Calculated properties

O interstitial in low-density amorphous InGaZnO4 (5.53 g/cm³) (at a site where it rests at charge 0 as a peroxide ion, with O bonded to In at 2.29 Å, In at 2.29 Å, and O bonded to In at 2.12 Å, In at 2.22 Å, In at 2.31 Å, Fermi level at the conduction band minimum, against ½O2) was studied in HSE06 (remark: a learned potential made the glass; not checked against measurements, and a related check on crystals missed; a single hole may be bound too weakly; one site in one model), where its E_form, charge state -1 equals 0.24 eV.

Within RPBE//rev-vdW-DF2, AlH2 on Ru(0001) (remark: the same calculation in rev-vdW-DF2 missed its lab check) is found to have a formation energy relative to Al(s) and H2(g) of -1.32 eV.

AlHCl adsorbed on Rh(111) was studied in optB88-vdW//rev-vdW-DF2 (remark: the same calculation in rev-vdW-DF2 missed its lab check; a bond is so stretched that an adsorbate may be little more than its pieces; some starts fell apart, so it may be short-lived), where its formation energy relative to Al(s) and HCl(g) equals -3.49 eV.

Within RPBE//rev-vdW-DF2, Mo(C6H6) on Mo(111) (remark: the same calculation in rev-vdW-DF2 missed its lab check) is found to have an E_f [reference phases: Mo(s), CH4(g), H2(g)] of 5.90 eV.